Computed values

formula  symmetry  functional  result
Cu$_2$HfIn(331) surface  #225  r²SCAN  vacuum work function 4.6 eV
BeCdGe$_2$P$_4$  #82  HSE  calculated minimum direct band gap 2.03 eV; calculated electronic band gap E$_g$ with SOC included 1.70 eV
CdIn4Sb4S  R3m  the study of doping limits (r2SCAN+rVV10, against HSE06's band edges)  n-type doping limit below the conduction band minimum -0.17 eV; p-type Fermi-level pinning energy above the valence-band maximum -0.32 eV; min(n-type doping limit below CBM, p-type doping limit above VBM) -0.32 eV
CuMnHfS$_4$  #74  r²SCAN  shear modulus 34 GPa; Young's modulus E 89 GPa